DFT results

tapiolite-(Mn) (MnTa2O6) | r²SCAN | largest atomic moment: 4.13 μB | magnetisation: 0.00 T | lead of parallel spins over the best other order: -9 meV per magnetic atom
Ag24FeP23S24 (Cm, No. 8) | r²SCAN | largest atomic moment: 2.75 μB | magnetisation: 0.00 T | lead of parallel spins over the best other order: -8 meV per magnetic atom
Ag16CuHg8Sn7Se8S24 (Cm) | r²SCAN+rVV10 | largest atomic moment: 0.30 μB | magnetisation: 0.00 T | size of the spin polarisation at Fermi level: 0.00 % | lead of parallel spins over the best other order: -7 meV per magnetic atom
Li3Mn3Ti2O10 (P-1, No. 2) | r²SCAN+U | largest atomic moment: 3.36 μB | magnetisation: 0.00 T | lead of parallel spins over the best other order: -13 meV per magnetic atom
Ac2OsO6 (P21/c, No. 14) | r²SCAN+rVV10 | largest atomic moment: 0.81 μB | magnetisation: 0.00 T | lead of parallel spins over the best other order: -5 meV per magnetic atom
Ca7CuNb8F48 (P-1) | r²SCAN (remark: the magnetic order is undecided) | largest atomic moment: 0.46 μB | magnetisation: 0.07 T | size of the spin polarisation at Fermi level: 100 % | lead of parallel spins over the best other order: 1 meV per magnetic atom
Ca8Mn15GeSb16 (Cm) | r²SCAN+rVV10 | largest atomic moment: 4.29 μB | magnetisation: 0.06 T | lead of parallel spins over the best other order: -232 meV per magnetic atom
Ni2V2O7 (C2/m) | r²SCAN+U | largest atomic moment: 1.70 μB | magnetisation: 0.00 T | lead of parallel spins over the best other order: -1 meV per magnetic atom